According to HSE06 on r2SCAN geometries, a Ga atom (bonded to 4 O; 4.00 Å from the defect) at interstitial H (charge +1; as a hydroxyl; nearest metals Ga at 2.3 Å, In at 2.8 Å, In at 2.9 Å, In at 3.2 Å and In at 3.3 Å) in a-InGaZnO$_4$ at a low density of 5.53 g/cm³ (remark: such values missed their lab check; a learned potential made the glass) has a quadrupole coupling C_Q of ⁷¹Ga of 18.6 MHz.